DFT results

CrRh3, (100)-oriented slab, approx. thickness 8 Å, Pt instead of the outermost Cr
functional: DFT-PBEsol
workfunction: 5.27 eV